Computed values

Calculations on SrPtSn3 [I4mm] with DFT (r2SCAN) yield a formation energy of -0.65 eV per atom. With DFT (r2SCAN), we obtain for HfSiO4 [Cmmm] a formation energy of -3.13 eV per atom. Experiment gives HfSiO4 (hafnon (zircon structure), I41/amd) a formation enthalpy of -2050.6 kJ/mol (298 K, drop solution calorimetry). Calculations on Ti4Al2CO [P-3m1] with DFT (r2SCAN) yield a formation energy of -1.18 eV per atom. With r2SCAN+rVV10, we obtain for LaDyO3 [Pnma] a formation energy of -3.84 eV per atom. With r2SCAN+rVV10, we obtain for Cd3(AsO4)2 [P21/c] a formation energy of -1.45 eV per atom. Experimentally, Cd3(AsO4)2 (phase not stated) has a formation enthalpy of -1934.3 kJ/mol (298.15 K). Calculations on Y4CdIn3 [P4/mmm] with DFT (r2SCAN) yield a formation energy of -0.57 eV per atom. With DFT (r2SCAN), we obtain for LiSiB [F-43m] a formation energy of -0.18 eV per atom. Calculations on TiMn [Pm-3m] (NM calculation) with DFT (r2SCAN) yield a formation energy of -0.02 eV per atom.